Task: estimate the r²SCAN ΔSCF on r²SCAN+rVV10 geometries result for a surface Mo atom (bonded to O and 10 Mo, and to Cl of the adsorbate; 1.1 Å below the adsorbate-free surface's top heavy atom; one of 2 alike) beside reacted SiH2Cl2 (split into ClH2Si (on O) and Cl (on Mo)) on Mo(110) with half a monolayer of O adsorbed at three-fold hollows in a (2×1) pattern (surface coverage 0.89 nm⁻²) (remark: its lab check passed, but had no case like this; other products may be lower).
Answer: core-level Mo 3d5/2 binding energy (from the Fermi level, calibrated to one measured line) 228.10 eV, core-level Mo 3d5/2 binding-energy shift (relative to the substrate's own line) 0.21 eV, initial-state part of the Mo 3d5/2 shift (relative to the substrate's own line) 0.35 eV and final-state (screening) part of the Mo 3d5/2 shift (relative to the substrate's own line) -0.14 eV